At the DFT-r2SCAN level, Cu2La2Mg3 [C2/m] shows an elastic constant (C46) of -5.9 GPa.
According to r2SCAN+rVV10, La3S3Se [R-3] has an elastic constant (C15) of 1.4 GPa.
According to r2SCAN+rVV10, S4TaZr [C2/m] has an elastic constant (C44) of 57.5 GPa, an elastic constant (C55) of 37.5 GPa, an elastic constant (C66) of 19.6 GPa, an elastic constant (C15) of -10.1 GPa, an elastic constant (C25) of -6.0 GPa and an elastic constant (C35) of -41.8 GPa.
According to r2SCAN+U, Mn3O13P3Sr [P2_1/m] has an elastic constant (C46) of -2.7 GPa.
At the r2SCAN+rVV10 level, P2Rb4Se9 [C2/c] shows an elastic constant (C44) of 5.5 GPa, an elastic constant (C55) of 10.5 GPa, an elastic constant (C66) of 9.5 GPa, an elastic constant (C15) of 0.0 GPa, an elastic constant (C25) of -1.1 GPa and an elastic constant (C35) of 2.9 GPa.
At the DFT-r2SCAN level, InLa2O6Y [P2_1/c] shows an elastic constant (C44) of 74.4 GPa, an elastic constant (C55) of 61.4 GPa, an elastic constant (C66) of 62.2 GPa, an elastic constant (C15) of -0.4 GPa, an elastic constant (C25) of 5.5 GPa and an elastic constant (C35) of -8.4 GPa.
According to DFT-r2SCAN, Sc11Sb3O24 [P1] has an elastic constant (C44) of 66.2 GPa, an elastic constant (C55) of 83.1 GPa, an elastic constant (C66) of 80.2 GPa, an elastic constant (C14) of 1.3 GPa, an elastic constant (C15) of -13.7 GPa and an elastic constant (C16) of 3.3 GPa.
According to r2SCAN+U, AgCr2O7Sc [C2] has an elastic constant (C46) of 15.1 GPa.